Calculated properties

Hg6Si3Te11 [P1, no. 1] was studied in r2SCAN, where its volume equals 34.4 Å³ per atom.